DFT results

crystal  case  functional  remark  result
amorphous In-Ga-O with In:Ga = 2:1  Ga atom (neighbours O at 1.82, 1.85, 2.09 and 2.10 Å; H at 1.55 Å; nearest metal In at 3.20 Å; 1.55 Å from the defect) at an O vacancy holding one H (charge -1; as H on metal; the missing O was bonded to 1 In and 2 Ga; nearest metals Ga at 1.7 Å, Ga at 1.9 Å, In at 1.9 Å, In at 3.2 Å and In at 3.3 Å)  r²SCAN  not checked against measurements; a learned potential made the glass; it may ionize in a larger cell; metals trap two of the electrons, and in HSE06 such forms are almost never as stable as charge +1; without the cell's charged background, about 0.2 eV higher per unit of positive charge; with the core hole its sign may differ  Ga 1s BE shift (initial state only) vs. mean Ga BE of the defect-free film -0.20 eV; defect-induced initial-state shift in the Ga 1s binding energy of the same atom -0.33 eV
P21/c-phase Hf$_{0.5}$Zr$_{0.5}$O$_2$ with 12.5% of the cation sites taken by Gd and 6.25% of the anion sites taken by F  stress-free, one quasi-random Hf14Zr14Gd4O60F4 cell  HSE06  -  mean strain-clamped static permittivity, electronic plus ionic 17.7; smallest principal static relative permittivity, strain-clamped 15.3; middle eigenvalue of the static dielectric tensor at fixed strain 18.4; maximum principal value of the clamped static dielectric tensor (constant strain) 19.5